Calculated properties

Formula, Space group, Functional, Bulk modulus B_0 [GPa]
ScPdCu4, F-43m, DFT-r2SCAN, 148